Calculated properties

Ag₂O₂Pb (No. 141) by MACE-MPA-0 (machine-learned potential) => formation energy -0.5 eV per atom
Al₂As₃Ga (No. 119) by DFT-r2SCAN (remark: doubtful: it includes the strain energy of another functional's geometry) => formation energy -0.6 eV per atom
Al₂GaInN₄ (No. 156) by DFT-PBE => formation energy -0.7 eV per atom
NiFe (R-3m) by DFT-PBEsol => formation energy 0.0 eV per atom
Ga₂SeTe₃Tl₂ (No. 28) by PET-OMAD-S (machine-learned potential) => formation energy -0.4 eV per atom
ZrTi3Si2Ge2 (Pm) by PET-OMat-S (machine-learned potential) => formation energy -0.7 eV per atom
AgMoP2Se6 (C2) by DFT-PBEsol (remark: doubtful: it includes the strain energy of another functional's geometry) => formation energy -0.1 eV per atom
La8N4S3Se3 (Pm) by MACE-MPA-0 (machine-learned potential) => formation energy -1.9 eV per atom
corundum-type indium oxide by SevenNet-l3i5+D3(BJ) (machine-learned potential) => formation energy -1.6 eV per atom [measured: formation enthalpy = -925.92 kJ/mol, or -1.9193 eV/atom (α, 298 K)]
Ir₄MgNi₃O₁₂ (No. 204) by PBE+U => formation energy -1.2 eV per atom
Sr2HfSnO6 (P4/m) by DFT-PBE => formation energy -2.8 eV per atom
Cu₃MnO₃ (No. 136) by PBE+U => formation energy -0.9 eV per atom
AuPtSn₂ (No. 164) by PET-OMat-S (machine-learned potential) => formation energy -0.4 eV per atom
ordered InTe₀.₅S₀.₅ (No. 40) by WC => formation energy -0.4 eV per atom
SiC (P63/mmc) by DFT-PBE => formation energy 0.5 eV per atom [measured: SiC (phase not stated): formation enthalpy = -65.3 kJ/mol, or -0.338 eV/atom (298 K)]
COPbSn (No. 160) by rev-vdW-DF2 => formation energy 0.0 eV per atom